First-principles data

Ti2Nb2CN3 (P4mm), (110) surface, 10.8 Å film | r²SCAN | work function: 3.1 eV